DFT results

K₃H₂F (I4/mmm) by GGA-PBEsol -> electron effective mass 0.85 mₑ
CaAgCl3 (P-31m) by r²SCAN -> electron effective mass 0.62 mₑ
Al₆NP₅ (P3m1) by r2SCAN-L -> electron effective mass 0.29 mₑ
Mg₂Cd₂S₃Se (P3m1) by HLE17 -> electron effective mass 0.25 mₑ
CaSnCl4 (C2/m) by rVV10 -> electron effective mass 0.87 mₑ
HgCd2STe2 (C2) by HSE -> electron effective mass 0.25 mₑ
SrAl₂Po₄ (I422) by r²SCAN -> electron effective mass 0.26 mₑ
Rb₂AgTlI₄ (P2/m) by AK13 (remark: doubtful) -> electron effective mass 1.81 mₑ